Simulation summary

[r2SCAN] ordered NbAs0.5P0.5 in Imm2 (remark: doubtful: it includes the strain energy of another functional's geometry): formation energy = -0.9 eV per atom